Simulation summary

Al5InN6 in P3m1, +1.8% shear strain between [1-100] and [11-20] by PBEsol → elastic strain energy 1.186 meV per atom, shear stress τ 1.877 GPa
PtS5SeSn2 in P3m1 by rev-vdW-DF2 → directionally averaged hole effective mass (harmonic mean) 1.590 m_e
LiNaNbO2 in Cm by PBE → formation energy from the elements -1.69 eV atom⁻¹
NaICl2 in R-3m by PBEsol → CBM effective mass 0.83 m_e
BSi3Y5 in P63/mcm by r2SCAN (remark: doubtful: the average over energy may be far from the value at the Fermi level itself, and can even change the other way) → DOS within ~0.4 eV of E_F 0.633 states/eV per atom
PtS2Te2Zr in Cm by PBEsol → cell volume per atom 23.7 A^3/atom
Mg3CdZn4O8 in Pm by r2SCAN → formation energy from the elements -2.07 eV atom⁻¹
Pt3SSe5 in P3m1, -1.5% uniaxial strain along [11-20], other dimensions held by PBE+D3(BJ) → DOS within ~0.2 eV of E_F 0.216 states/eV per atom, elastic strain energy 2.767 meV per atom, uniaxial normal stress (compression negative) -3.046 GPa
BaTiO3 in Amm2, +2.4% biaxial strain in the (001) plane by LDA → d_max from Ti to its first coordination shell 2.120 Å, out-of-plane strain normal to (001) -1.155 %
GePd6Si2 in P-6, +3% biaxial strain in the (0001) plane, other dimensions held by MACE-MPA-0 (machine-learned potential) → elastic strain energy 25.82 meV per atom, mean biaxial stress (tension positive) 8.424 GPa
NbRu2Al in Fm-3m by AM05 → theoretical E_gap 0.00 eV
ordered InTe0.25Se0.5S0.25 in Fmm2, -3% biaxial strain in the (001) plane by LDA → cell volume per atom 25.1 A^3/atom